1. amorphous InGaZnO₄ generated with a cooling rate of 270 K/ps, O atom (of those within 4 Å) whose 1s level changes most at an O vacancy (charge +2): HSE06 on r²SCAN geometries (remark: such values missed their lab check; a learned potential made the glass; some sites aren't minima in HSE06; some sites include a lasting rearrangement of the glass) size of the quadrupole coupling C_Q of ¹⁷O (mean over 32 sites) 4.25 MHz, size of the quadrupole coupling C_Q of ¹⁷O (lowest of 32 sites) 0.97 MHz, size of the quadrupole coupling C_Q of ¹⁷O (highest of 32 sites) 7.35 MHz, scatter (1σ) of the size of the quadrupole coupling C_Q of ¹⁷O (over 32 sites) 1.82 MHz, size of the quadrupole coupling C_Q of ¹⁷O (mean over the 4 sites where it's bonded to 2 In and 1 Ga) 6.18 MHz, size of the quadrupole coupling C_Q of ¹⁷O (mean over the 3 sites where it's bonded to 2 In and 2 Zn) 2.44 MHz
2. α-cristobalite SiO2(101) with 4.9 single silanols per nm², N atom (in C7H12HfN; bonded to 2 C and Hf; accepting an H bond from O) of the adsorbed product of the step O-Hf(C5H5)(NMe2)2* + H2 → O-HfH(C5H5)(NMe2)* + HNMe2 (earlier: HfCp(NMe2)3 binds at O-H and loses NMe2 as HNMe2), coverage 0.61 per nm²: r²SCAN ΔSCF on r²SCAN+rVV10 geometries (remark: not checked against measurements; the product may have lower forms) core-level N 1s binding-energy shift (relative to N bonded to 2 C and Hf in gaseous HfCp(NMe2)3) 0.75 eV, initial-state part of the N 1s shift (relative to N bonded to 2 C and Hf in gaseous HfCp(NMe2)3) 1.24 eV, final-state (screening) part of the N 1s shift (relative to N bonded to 2 C and Hf in gaseous HfCp(NMe2)3) -0.49 eV